Calculated properties

Task: estimate the PBEsol result for LaScTa2O8 (Cm) (-0.75% biaxial strain in the (001) plane).
Answer: calculated smallest direct gap 3.753 eV

Task: estimate the PBEsol result for BaAg2TiSe4 (I222) (-1% biaxial strain in the (010) plane) (remark: doubtful: the gap is so narrow that the bands may be crossed or inverted).
Answer: calculated smallest direct gap 0.035 eV

Q: What does PBE give for Mg6SnO7 (R-3m)?
A: The calculated smallest direct gap is 1.009 eV.

Q: What does PBEsol give for rhombohedral PbBi2ZrO6 (R32)?
A: The calculated smallest direct gap is 1.018 eV.